First-principles data

GFN1-xTB (tight binding) predicts that Ga2Al4PNAs4 (space group No. 8) (remark: without LO-TO splitting) has an ω_max(Γ) of 453 cm-1.

PBE0 gives LiHS (space group Ama2) (on the lattice of LiHSe) (remark: without LO-TO splitting) an ω_max(Γ) of 2687 cm-1.

HSE predicts that BaCo2Cu (space group Cm) has a net magnetic moment μ of 1.01 μB per atom.

HSE gives CuGeF6 (space group P-1) (remark: doubtful: it includes the strain energy of another functional's geometry) a formation energy from the elements of -2.29 eV/atom.

r²SCAN gives Cs2O8IBr (space group I-4m2) (+0.5% biaxial strain in the (001) plane) a strain energy of 0.098 meV/atom and a ⟨σ∥⟩ (tension positive) of 0.158 GPa.

GGA-PBEsol predicts that Sr2Sc2O5 (space group No. 123) (remark: without LO-TO splitting) has an ω_max(Γ) of 773 cm-1.

GGA-PBEsol gives InAl3Ga2N6 (space group Cm) (-1.5% biaxial strain in the (001) plane) a total (electronic + ionic) dielectric constant of 9.7.

PET-OMAD-S (machine-learned potential) predicts that Zn3Ge (space group No. 221) (remark: without LO-TO splitting) has an ω_max(Γ) of 168 cm-1.

GGA-PBEsol predicts that Mg2ScZn (space group P4mm) has a mean atomic volume of 20.1 A^3/atom.

HSE gives BaSrCa2Ge2 (space group No. 31) a theoretical VBM–CBM gap of 0.78 eV.

r2SCAN+D3(BJ)+SOC predicts that PtGe2 (platinum digermanide) (space group No. 58) (same cell size and shape as PtSi2) has an average DOS within approximately ±0.2 eV of the Fermi level of 0.288 states/eV per atom.

HSE predicts that antiperovskite Ni3ZnC ((001) plane strained biaxially by +1.6%) has a lowest zone-center optical phonon frequency (negative if imaginary) of 142.2 cm-1.